[r²SCAN+rVV10] adsorbed platinum cluster of 3 atoms on single-layer MoS₂, without surface reaction (remark: this method missed its lab check): energy of the heaped or upright form less the flat-lying form = -0.45 eV
[r²SCAN+rVV10] a 4-atom Ni cluster on Si(111), with one CH3 on each top Si atom, unreacted with the surface (remark: this method missed its lab check; may include a change of the surface itself; an atom lies within the surface; the flat form isn't level): energy of the heaped or upright form less the flat-lying form = 0.64 eV
[r²SCAN+rVV10] Ti_5 cluster on low-cristobalite SiO₂(101) with 4.9 single silanol groups per square nanometre, without surface reaction (remark: this method missed its lab check; may include a change of the surface itself; rests on an intact structure that is metastable against reacting with the surface; the flat form isn't level): energy of the heaped or upright form less the flat-lying form = -0.68 eV
[r²SCAN+rVV10] W_6 on clean β-Si₃N₄(0001), without surface reaction (remark: this method missed its lab check; rests on an intact structure that is metastable against reacting with the surface; the surface is metastable, as it has a lower form; the flat form isn't level): energy of the heaped or upright form less the flat-lying form = -0.47 eV
[r²SCAN+rVV10] Ta_5 on clean β-Mo₂N(001), without surface reaction (remark: this method missed its lab check; rests on an intact structure that is metastable against reacting with the surface; the slab's magnetism may be an artefact): energy of the heaped or upright form less the flat-lying form = -0.13 eV
[RPBE] adsorbed Zn cluster of size n = 4 on W(110), without surface reaction (remark: the same calculation in r2SCAN+rVV10 missed its lab check): energy of the heaped or upright form less the flat-lying form = 0.82 eV
[r²SCAN+rVV10] a 6-atom Ru cluster on bare RuAl(110), unreacted with the surface (remark: this method missed its lab check; a larger cell may hold a lower, longer shape; the slab's magnetism may be an artefact): energy of the heaped or upright form less the flat-lying form = 0.68 eV
[DFT (PBEsol)] adsorbed Bi cluster of size n = 4 on Ta(110), without surface reaction (remark: the same calculation in r2SCAN+rVV10 missed its lab check): energy of the heaped or upright form less the flat-lying form = 4.94 eV
[DFT (PBEsol)] supported Rh_3 cluster on bare m-HfO₂(-111), without surface reaction (remark: the same calculation in r2SCAN+rVV10 missed its lab check): energy of the heaped or upright form less the flat-lying form = 0.13 eV
[DFT (PBEsol)] 4-atom copper nucleus on clean TiN(111) (Ti-terminated), without surface reaction (remark: the same calculation in r2SCAN+rVV10 missed its lab check; the slab's magnetism may be an artefact): energy of the heaped or upright form less the flat-lying form = 1.33 eV
[DFT (PBEsol)] Ta_5 on α-Al₂O₃(0001) with 15.3 μ-OH per nm² (hydroxylated surface), without surface reaction (remark: the same calculation in r2SCAN+rVV10 missed its lab check; rests on an intact structure that is metastable against reacting with the surface; the flat form isn't level): energy of the heaped or upright form less the flat-lying form = -2.92 eV
[RPBE] a 4-atom Ag cluster on Ir(111), unreacted with the surface (remark: the same calculation in r2SCAN+rVV10 missed its lab check): energy of the heaped or upright form less the flat-lying form = 0.30 eV
[r²SCAN+rVV10] aluminum cluster (n = 4) on a bare ZrN(100) substrate, without surface reaction (remark: this method missed its lab check): energy of the heaped or upright form less the flat-lying form = 1.05 eV
[r²SCAN+rVV10] Ti_2 cluster on a 1T-HfS₂ monolayer, without surface reaction (remark: this method missed its lab check; its magnetic state differs between methods): energy of the heaped or upright form less the flat-lying form = 2.57 eV
[HSE06+D3(BJ)//r²SCAN+rVV10] adsorbed Cu 6-mer on clean rutile-type TiO₂(110), without surface reaction (remark: the same calculation in r2SCAN+rVV10 missed its lab check; the program warned about an electronic state; depends on the slab's thickness): energy of the heaped or upright form less the flat-lying form = -0.22 eV
[RPBE] a 5-atom Ru cluster on Ru(0001), unreacted with the surface (remark: the same calculation in r2SCAN+rVV10 missed its lab check): energy of the heaped or upright form less the flat-lying form = 1.26 eV
[DFT (PBEsol)] copper cluster (n = 6) on a bare AlN(10-10) substrate, without surface reaction (remark: the same calculation in r2SCAN+rVV10 missed its lab check; the flat form isn't level): energy of the heaped or upright form less the flat-lying form = 0.22 eV
[DFT (PBEsol)] adsorbed Cu cluster of size n = 4 on Pt(111), without surface reaction (remark: the same calculation in r2SCAN+rVV10 missed its lab check): energy of the heaped or upright form less the flat-lying form = 0.83 eV
[DFT (PBEsol)] adsorbed titanium cluster of 4 atoms on single-layer WSe₂, without surface reaction (remark: the same calculation in r2SCAN+rVV10 missed its lab check): energy of the heaped or upright form less the flat-lying form = -0.47 eV
[r²SCAN+rVV10] Ag_3/θ-TaN(0001):NH (1 ML, on the next N sites), without surface reaction (remark: this method missed its lab check; the program warned about an electronic state; the slab's magnetism may be an artefact; an idealized termination): energy of the heaped or upright form less the flat-lying form = -0.78 eV
[rev-vdW-DF2] a 3-atom Rh cluster on monolayer WS2, unreacted with the surface (remark: the same calculation in r2SCAN+rVV10 missed its lab check): energy of the heaped or upright form less the flat-lying form = 0.41 eV
[r²SCAN+rVV10] iridium cluster (n = 2) on a bare IrO₂(110) substrate, without surface reaction (remark: this method missed its lab check; the thin slab distorts): energy of the heaped or upright form less the flat-lying form = 2.33 eV
[rev-vdW-DF2] adsorbed tantalum cluster of 6 atoms on graphene, without surface reaction (remark: the same calculation in r2SCAN+rVV10 missed its lab check): energy of the heaped or upright form less the flat-lying form = -2.87 eV
[RPBE] adsorbed Pt cluster of size n = 2 on Al(111), without surface reaction (remark: the same calculation in r2SCAN+rVV10 missed its lab check): energy of the heaped or upright form less the flat-lying form = 3.32 eV
[DFT (PBEsol)] 3-atom gold nucleus on clean WC(0001) (W-terminated), without surface reaction (remark: the same calculation in r2SCAN+rVV10 missed its lab check): energy of the heaped or upright form less the flat-lying form = 0.98 eV
[r²SCAN+rVV10] a 6-atom Au cluster on bare TiC(100), unreacted with the surface (remark: this method missed its lab check): energy of the heaped or upright form less the flat-lying form = -0.67 eV
[r²SCAN+rVV10] adsorbed Au cluster of size n = 4 on Cu(111), without surface reaction (remark: this method missed its lab check; a larger cell may hold a lower, longer shape): energy of the heaped or upright form less the flat-lying form = 0.77 eV
[r²SCAN+rVV10] a 6-atom Mo cluster on bare C54-TiSi2(001), unreacted with the surface (remark: this method missed its lab check; rests on an intact structure that is metastable against reacting with the surface; the program warned about an electronic state; the thin slab distorts; the surface is metastable, as it has a lower form): energy of the heaped or upright form less the flat-lying form = -0.13 eV
[HSE06+D3(BJ)//r²SCAN+rVV10] tantalum cluster (n = 4) on a bare GaN(10-10) substrate, without surface reaction (remark: the same calculation in r2SCAN+rVV10 missed its lab check; rests on an intact structure that is metastable against reacting with the surface; the flat form isn't level): energy of the heaped or upright form less the flat-lying form = 2.16 eV
[DFT (PBEsol)] a 6-atom Au cluster on bare TaC(100), unreacted with the surface (remark: the same calculation in r2SCAN+rVV10 missed its lab check; a larger cell may hold a lower, longer shape): energy of the heaped or upright form less the flat-lying form = -0.09 eV